{"compound": "Ca4Al6O13", "space_group": "I-43m", "system": "Fe_Al, 1 in every 12 substituted", "method": "DFT-PBEsol", "remark": "doubtful: two programs disagree under PBEsol", "substitutional energy [eV]": 4.99}
{"compound": "(110) LuZn2 surface", "space_group": "Imma", "system": "9.1-Å-thick slab", "method": "HISS", "electron work function [eV]": 3.48}
{"compound": "LuRhSn", "space_group": "P31m", "system": "Ag_Rh (next to 6 Lu and 3 Sn), 1 in every 9 substituted", "method": "r²SCAN+SOC", "remark": "doubtful: it includes the strain energy of another functional's geometry", "substitutional energy [eV]": 0.94}
{"compound": "Zr5NiSb3", "space_group": "P63/mcm", "system": "Co substituting for Ni, 1 in 4", "method": "DFT (r2SCAN)", "lattice parameter a [Å]": 8.614, "c lattice constant [Å]": 5.788, "doped-site bond distance d_avg, averaged over the 8 nearest neighbours [Å]": 2.658, "atomic volume change ΔΩ/Ω0 [%]": 0.060}
{"compound": "WRu12", "space_group": "Im-3", "method": "HISS", "N(E) within ~0.4 eV of EF [states/eV per atom]": 0.835}
{"compound": "Mg2NbRh4In", "space_group": "P4/mmm", "system": "Au substituting for Rh, 1 in 16", "method": "DFT (r2SCAN)", "N(E) within ~0.4 eV of EF [states/eV per atom]": 0.427}
{"compound": "Be3HgMg2Te6", "space_group": "Cm", "method": "hybrid DFT (HSE06)", "calculated electronic band gap [eV]": 1.75}
{"compound": "(010) InTeS surface", "space_group": "P2_1/c", "system": "10.4-Å-thick slab", "method": "DFT-PBEsol", "surface energy γ [J m-2]": 0.23}